tetragonal ScAg2 (space group I4/mmm) / DFT (LDA) / average volume per atom 17.3 Å^3/atom
tetragonal LaRu2P2 (space group I4/mmm) / PET-OMAD-S (machine-learned potential) / average volume per atom 17.1 Å^3/atom